DFT results

Task: estimate the HSE06 hybrid DFT result for the orthorhombic HfS4Sr2(100) surface (Pbam) (film thickness 10.9 Å).
Answer: γ_surf 0.85 J/m²

Q: What does r2SCAN meta-GGA give for Y substituting for Ru in FeSi-type RuSi (P213) (1 in 16)?
A: The cell length a is 4.754 Å, the doped-site bond distance d_avg, averaged over the 13 nearest neighbours is 2.816 Å and the volume change per atom is 2.889 %.

Q: What does DFT-LDA give for tetragonal AlAu8 (I4/mmm) (remark: doubtful: it includes the strain energy of another functional's geometry)?
A: The formation enthalpy is -0.12 eV atom⁻¹.

Task: estimate the PBEsol+DMFT result for the monoclinic Ga2NbV2(001) surface (C2/m) (film thickness 4.8 Å).
Answer: long-time d-shell moment in the paramagnet (maximum over sites) 2.375 μ_B and instantaneous d-shell moment (maximum over sites) 2.880 μ_B

Task: estimate the DFT-LDA result for a neutral Cr vacancy (next to 8 Cr) in VCr3 (P4/mmm) (32-atom cell, Cr-rich) (remark: doubtful: it includes the strain energy of another functional's geometry).
Answer: ΔEf 4.20 eV

Task: estimate the DFT (PBEsol) result for orthorhombic GeTi5 (Cmmm).
Answer: DOS within ~0.2 eV of EF 1.147 states/eV per atom

Q: What does MS1 give for Zr substituting for Nb in β-Nb2C (P-31m) (1 in 18)?
A: The DOS within ~0.4 eV of EF is 0.500 states/eV per atom.

Q: What does HSE06 hybrid DFT give for Zr4GaSnN2 (P-6m2)?
A: The DOS within ~0.4 eV of EF is 0.329 states/eV per atom.